First-principles data

Task: estimate the GGA-PBE result for IrNi3Si4 (Pm).
Answer: mass density 7.737 g/cc, mean NN distance 2.324 Å, lattice parameter a 5.245 Å, unit-cell parameter b 3.379 Å, cell parameter along the c axis 5.822 Å and conventional unit cell angle β 90.02 deg

Q: What does GGA-PBE give for NbMoSi (P-62m)?
A: The mass density is 7.737 g/cc, the mean NN distance is 2.570 Å, the lattice parameter a is 6.946 Å, the cell parameter along the c axis is 3.343 Å and the average of the 4 shortest interatomic distances from the Mo site is 2.534 Å.

Task: estimate the GGA-PBE result for Sc8AlInN10 (R-3m).
Answer: mass density 4.674 g/cc, mean NN distance 2.240 Å, lattice parameter a 3.191 Å, cell parameter along the c axis 77.51 Å and average of the 6 shortest interatomic distances from the In site 2.316 Å

Q: What does GGA-PBEsol give for Hg2SeTe (R-3m)?
A: The mass density is 10.07 g/cc, the mean NN distance is 2.899 Å, the lattice parameter a is 4.127 Å, the cell parameter along the c axis is 20.38 Å and the average of the 6 shortest interatomic distances from the Hg site is 2.927 Å.

Task: estimate the r2SCAN+D3(BJ) result for Mo2N (R-3m).
Answer: mass density 9.598 g/cc, mean NN distance 2.142 Å, lattice parameter a 2.874 Å, cell parameter along the c axis 14.94 Å and average of the 3 shortest interatomic distances from the Mo site 2.142 Å
In the lab, Mo2N (cubic, Fm-3m) shows a density of 9.46 g/cm³ (298 K).

Q: What does GGA-PBEsol give for AlInZr2N4 (Cmmm)?
A: The mass density is 6.874 g/cc, the mean NN distance is 2.186 Å, the lattice parameter a is 6.367 Å, the unit-cell parameter b is 9.108 Å, the cell parameter along the c axis is 3.168 Å and the average of the 6 shortest interatomic distances from the Al site is 2.125 Å.

Q: What does GGA-PBE give for InAuCu (Imma)?
A: The mass density is 11.41 g/cc, the mean NN distance is 2.760 Å, the lattice parameter a is 5.364 Å, the unit-cell parameter b is 5.631 Å, the cell parameter along the c axis is 7.235 Å and the average of the 16 shortest interatomic distances from the In site is 3.186 Å.

Q: What does PBE+D3(BJ) give for Ga4N3P (P3m1) (remark: doubtful: the cell may not be fully relaxed)?
A: The mass density is 4.092 g/cc and the cell parameter along the c axis is 32.01 Å.

Task: estimate the GGA-PBEsol result for altaite (PbTe).
Answer: mass density 8.369 g/cc, mean NN distance 3.214 Å, lattice parameter a 6.429 Å and average of the 6 shortest interatomic distances from the Pb site 3.214 Å
In the lab, it shows a density of 8.15 g/cm³ (altaite, natural mineral) and a = 6.46 Å (cubic, 298 K).

Q: What does GGA-PBE give for Tl2LaLuS4 (C2/m)?
A: The mass density is 6.379 g/cc, the mean NN distance is 2.836 Å, the lattice parameter a is 15.26 Å, the unit-cell parameter b is 4.106 Å, the cell parameter along the c axis is 7.169 Å and the conventional unit cell angle β is 99.41 deg.

Task: estimate the GGA-PBE result for LiScO2 (P-6m2).
Answer: mass density 2.997 g/cc, mean NN distance 2.063 Å, lattice parameter a 3.607 Å, cell parameter along the c axis 4.126 Å and average of the 4 shortest interatomic distances from the Sc site 2.073 Å

Task: estimate the rev-vdW-DF2 result for SnWS2Se2 (P2/m).
Answer: mass density 6.455 g/cc, mean NN distance 2.509 Å, lattice parameter a 5.719 Å, unit-cell parameter b 3.483 Å, cell parameter along the c axis 6.786 Å and conventional unit cell angle β 93.33 deg

Task: estimate the r2SCAN+D3(BJ) result for Sc3B5N8 (P3m1).
Answer: mass density 3.127 g/cc, mean NN distance 1.756 Å, lattice parameter a 2.670 Å, cell parameter along the c axis 25.89 Å and mean radius of the first coordination shell around the scandium site 2.097 Å

Task: estimate the r²SCAN result for InAlNSb (P-4m2).
Answer: mass density 5.643 g/cc, mean NN distance 2.240 Å, lattice parameter a 3.631 Å, cell parameter along the c axis 12.39 Å and average of the 4 shortest interatomic distances from the N site 2.072 Å

Task: estimate the GGA-PBEsol result for TlBPAs (R3m).
Answer: mass density 6.761 g/cc, mean NN distance 2.149 Å, lattice parameter a 3.746 Å, cell parameter along the c axis 19.47 Å and average of the 4 shortest interatomic distances from the Tl site 2.553 Å

Q: What does GGA-PBE give for Hf2SnSiO8 (Cmm2)?
A: The mass density is 7.656 g/cc, the mean NN distance is 1.931 Å, the lattice parameter a is 6.615 Å, the unit-cell parameter b is 6.661 Å, the cell parameter along the c axis is 6.219 Å and the average of the 6 shortest interatomic distances from the Sn site is 2.093 Å.

Task: estimate the r²SCAN result for Si3CO8 (P1).
Answer: mass density 2.221 g/cc, mean NN distance 1.514 Å, lattice parameter a 4.547 Å, unit-cell parameter b 6.338 Å, cell parameter along the c axis 6.714 Å and average of the 4 shortest interatomic distances from the C site 1.387 Å

Task: estimate the GGA-PBE result for TiTaGe2 (Pmm2).
Answer: mass density 9.328 g/cc, mean NN distance 2.737 Å, lattice parameter a 3.007 Å, unit-cell parameter b 4.253 Å, cell parameter along the c axis 5.206 Å and average of the 12 shortest interatomic distances from the Ge site 2.876 Å

Task: estimate the GGA-PBEsol result for Sr3O2Te (P-3m1).
Answer: mass density 5.274 g/cc, mean NN distance 2.743 Å, lattice parameter a 3.923 Å, cell parameter along the c axis 9.982 Å and average of the 6 shortest interatomic distances from the Te site 3.151 Å

Q: What does GGA-PBE give for SiGe7 (P3m1)?
A: The mass density is 4.753 g/cc, the mean NN distance is 2.465 Å, the lattice parameter a is 4.040 Å, the cell parameter along the c axis is 13.26 Å and the average of the 4 shortest interatomic distances from the Si site is 2.452 Å.

Task: estimate the GGA-PBEsol result for NaLaZr2O6 (Amm2).
Answer: mass density 5.261 g/cc, mean NN distance 2.126 Å, lattice parameter a 8.283 Å, unit-cell parameter b 5.752 Å, cell parameter along the c axis 5.834 Å and average of the 6 shortest interatomic distances from the Zr site 2.074 Å

Q: What does GGA-PBE give for V2S5 (P2/m) (pressurized to 1.5 GPa)?
A: The mass density is 2.889 g/cc, the mean NN distance is 2.254 Å and the closest interatomic contact involving vanadium is 2.196 Å.
In the lab, V2S5 (phase not stated) at ambient pressure shows a density of 3 g/cm³ (288 to 298 K).

Task: estimate the GGA-PBEsol result for cubic perovskite PbSnO3.
Answer: mass density 9.173 g/cc, mean NN distance 2.206 Å, lattice parameter a 4.075 Å and average of the 6 shortest interatomic distances from the Sn site 2.038 Å
When PbSnO3 (phase not stated) is measured, the density is 8.1 g/cm³.

Q: What does rev-vdW-DF2 give for Ge2InGaS5 (P3m1)?
A: The mass density is 4.438 g/cc, the mean NN distance is 2.571 Å, the lattice parameter a is 3.749 Å, the cell parameter along the c axis is 15.07 Å and the mean radius of the first coordination shell around the sulfur site is 2.647 Å.